Computed values

We ran r2SCAN molecular dynamics on the recoil ejection of SiCl from the surface of Cl-terminated Si(111) (one Cl per surface Si atom) (kick 50° from the outward normal at a random open azimuth to the group SiCl as a whole, which has 3 Si-Si bonds to the surface and whose Si lies 2.06 Å below the highest atom, 1.15 nm² cell at 0 K, one trajectory after a recoil of 8.811 eV) and found that its perpendicular kinetic energy E_⊥ of SiCl at 17.11 fs is 2.92 eV, its perpendicular kinetic energy E_⊥ of SiCl at 34.51 fs is 1.78 eV, its perpendicular kinetic energy E_⊥ of SiCl at 60.19 fs is 1.19 eV, its perpendicular kinetic energy E_⊥ of SiCl at 85.96 fs is 1.15 eV, its perpendicular kinetic energy E_⊥ of SiCl at 114.43 fs is 1.13 eV and its perpendicular kinetic energy E_⊥ of SiCl at 142.21 fs is 0.84 eV.